{"formula": "AcCsS2", "sg": "R-3m", "case": "Cl_S, site fraction 1/14", "xc": "PET-OMat-S (machine-learned potential)", "substitution energy [eV]": -0.3}
{"formula": "GaAlP2", "sg": "C2", "case": "Pb substituting for Al (site 2 of 3), 1 in 9", "xc": "PET-OMat-S (machine-learned potential)", "substitution energy [eV]": 2.3}
{"formula": "Hf5S4Se4Te2", "sg": "Cm", "case": "Bi_Se (site 3 of 4), site fraction 1/8", "xc": "HSE06+D3(BJ)", "remark": "doubtful: it includes the strain energy of another functional's geometry", "substitution energy [eV]": 3.0}
{"formula": "CoTa2V3", "sg": "R-3m", "case": "Nb_V, site fraction 1/12", "xc": "HSE06", "substitution energy [eV]": 0.7}
{"formula": "Sc7NiCl12", "sg": "R-3", "case": "Ca substituting for Sc (next to 6 Cl), 1 in 14", "xc": "r2SCAN+rVV10", "remark": "doubtful: it includes the strain energy of another functional's geometry", "substitution energy [eV]": -1.5}
{"formula": "AlFe4Si2V", "sg": "R-3m", "case": "Ta_V, site fraction 1/4", "xc": "optB88-vdW", "remark": "doubtful: it includes the strain energy of another functional's geometry", "substitution energy [eV]": 0.5}
{"formula": "NbW3S6Te2", "sg": "P3m1", "case": "I substituting for S (site 2 of 6), 1 in 18", "xc": "r2SCAN+SOC", "remark": "doubtful: it includes the strain energy of another functional's geometry", "substitution energy [eV]": 1.5}
{"formula": "CuGa2InO4", "sg": "P-1", "case": "S_O (site 2 of 4), site fraction 1/16", "xc": "MACE-MPA-0 (machine-learned potential)", "substitution energy [eV]": 2.3}
{"formula": "SrCa2Pt9", "sg": "C2/m", "case": "Mg substituting for Ca, 1 in 6", "xc": "BEEF-vdW", "remark": "doubtful: it includes the strain energy of another functional's geometry", "substitution energy [eV]": 1.3}
{"formula": "Se2Te5Zn7", "sg": "Cm", "case": "Cl_Te (site 5 of 5), site fraction 1/15", "xc": "r2SCAN", "substitution energy [eV]": 0.9}
{"formula": "Hg2Mo2O7", "sg": "P2/c", "case": "W_Mo, site fraction 1/8", "xc": "PET-MAD-S 1.6 (machine-learned potential)", "substitution energy [eV]": -0.9}
{"formula": "Pt2Si", "sg": "P31m", "case": "Mg_Si (site 1 of 2), site fraction 1/9", "xc": "optB88-vdW", "remark": "doubtful: it includes the strain energy of another functional's geometry", "substitution energy [eV]": 0.3}
{"formula": "La4HfAs5", "sg": "I4", "case": "Zn substituting for As (next to 2 Hf and 4 La), 1 in 15", "xc": "HSE06", "substitution energy [eV]": 3.2}
{"formula": "CdO2Zn", "sg": "I-42d", "case": "Al_Zn, site fraction 1/8", "xc": "r2SCAN+D4", "substitution energy [eV]": -3.9}
{"formula": "beta-Ga2Se3", "sg": "Cc", "case": "Cd_Ga (site 2 of 2), site fraction 1/20", "xc": "OFR2", "remark": "doubtful: it includes the strain energy of another functional's geometry", "substitution energy [eV]": 0.8}
{"formula": "AgCu4", "sg": "I4/mmm", "case": "Ni_Cu (next to 12 Cu), site fraction 1/20", "xc": "r2SCAN", "substitution energy [eV]": 0.1}